Compound	Symmetry	Theory	Calculated lowest direct bandgap [eV]
KGe3As3	Pnma	HSE06	1.30